At the r²SCAN+D3(BJ) level, rhombohedral MgZnS2 (space group R-3m, No. 166) shows a ΔHf of -1.1 eV atom⁻¹.